PBEsol ΔSCF on r2SCAN geometries gives a Ti atom (bonded to 2 C at 2.08 to 2.09 Å, 1 O at 2.08 Å and 2 Al at 2.86 to 2.91 Å; bonded to the added O; 2.1 Å into the electrode from the electrode's other outer plane) at interstitial O (4.0 Å into the electrode from the electrode's outer plane) in a stack of amorphous HfO2 between Ti3AlC(001) electrodes (remark: atoms' shifts narrowly missed their lab check; one small model of the interface; the stack's own moments are left out) a Ti 2p chemical shift relative to the same atom in the absence of the defect of 0.21 eV, a ΔE$_B$^initial(Ti 2p) vs. the same atom without the defect of 0.18 eV and a Ti 2p ΔBE, final-state part (with defect minus without, same atom) of 0.03 eV.